Within PBEsol on HSE06 geometries, Si(Ga)–O(As) in zinc blende GaAs (+1 charge state, S = 1/2, symmetry close to C1) (remark: this charge is never the stable one) is found to have a summed spin population Σρ(As) of 0.32 electrons, a summed spin population Σρ(Ga) of 0.60 electrons, a summed spin population Σρ(O) of 0.07 electrons and a summed spin population Σρ(Si) of 0.01 electrons.